1. In2GaBP4 (space group Pm), As substituting for P (site 4 of 4), 1 in 16: PET-OMat-S+D3(BJ) (machine-learned potential) energy of substitution -0.18 eV